{"formula": "bulk θ (C2/m) Al2O3", "xc": "r²SCAN+rVV10", "remark": "not checked against measurements", "volume per cation [Å³]": 23.25, "energy relative to the bulk α (corundum, R-3c) phase [meV per cation]": 76.9}
{"formula": "bulk antipolar orthorhombic (Pbca) HfO2", "xc": "r²SCAN+rVV10", "remark": "not checked against measurements", "volume per cation [Å³]": 32.79, "energy relative to the bulk monoclinic (P21/c) phase [meV per cation]": 24.0}
{"formula": "bulk anatase (I41/amd) TiO2", "xc": "r²SCAN+rVV10", "remark": "not checked against measurements", "volume per cation [Å³]": 33.95}
{"formula": "bulk monoclinic (P21/c) ZrO2", "xc": "r²SCAN+rVV10", "remark": "not checked against measurements", "volume per cation [Å³]": 35.06}